DFT results

formula & case & functional & remark & result \\
\hline
a-InGaO (In:Ga = 1:1) & O atom (bonded to 2 In and 1 Ga; 3.89 Å from the defect) at two interstitial H from a split H2 (charge 0; as one H on metal and a hydroxyl; the metals nearest to either H are In at 1.8 Å, Ga at 2.3 Å, In at 2.7 Å, In at 2.7 Å and In at 2.8 Å) & DFT-r2SCAN & not checked against measurements; a learned potential made the glass; with the core hole its sign may differ & O 1s XPS binding energy shift (initial-state approximation) referenced to the mean of all O sites in the defect-free film -0.01 eV; initial-state O 1s core-level shift (CLS) from the same atom's binding energy in the pristine structure -0.02 eV \\
a-HfO$_{2}$ (6.7 OH/nm²) & band of the Mo-O stretch of O bonded to Mo (one mode per cell) at the reacting site after the step O-H* + MoO2Cl2 → O-MoO2Cl* + HCl, computational cell 1.2 nm² in area & r2SCAN+rVV10 & not checked against measurements; one small patch, and a learned potential made the glass; the product may have lower forms & integrated IR absorption intensity per cell, polarised along the surface normal 97 km/mol \\
bare Co(0001) & reaction F* + H* → HF (ligand's removal by adsorbed hydrogen; following HF → F* + H*), 0.84 nm² cell & r2SCAN+rVV10 & - & ZPE contribution to the activation energy -0.11 eV; ZPE contribution to the reaction energy, taken to the separated products 0.01 eV \\
the second intermediate in the aqueous oxidation of the Si-Si bond of SiH2(SiH3)-SiH3 (a cluster model of silicon) by HO2⁻ & no further explicit waters, etchant at 1 mol/L, multistep oxidation; at this point: adduct & B3LYP-D4/C-PCM & - & distance between the central Si and the leaving Si 2.347 Å; new Si–O bond length 1.881 Å; new bond–leaving group bond angle 96 degrees \\